Q: What does r2SCAN+rVV10 give for the band of the Si-O stretch of O bonded to Al and Si (mixed with the Al-O stretch of O bonded to Al and Si; one mode per cell) at the reacting site before the step Al-O-H* + Hf(NMe2)4 → Al-O-Hf(NMe2)3* + HNMe2 (earlier: AlMe3 monomer binds at O-H and loses Me as CH4, then H2O replaces the grafted group's Me with OH, releasing CH4 (twice)) on α-cristobalite SiO2(101) with a single-silanol density of 4.9 nm⁻² (simulation cell of 1.6 nm²)?
A: The mean length of the stretching bonds is 1.589 Å, the Cartesian force constant between the bond's two atoms (along the bond) is 32.1 eV/Å² and the share of the named motion in the band is 60 %.